DFT results

DFT-HSE06 predicts that MoNbRhTa (No. 99) has a lowest optical phonon at the zone centre (negative if imaginary) of 116.0 cm⁻¹.